Simulation summary

Calculations on gaseous BBr3(py)⁺ (doublet, cation of: tribromo(pyridine)boron) with ωB97X-D3(BJ) yield a highest Hirshfeld spin population on one Br atom of 0.49 and a Hirshfeld spin population on the pyridine ligand of 0.00.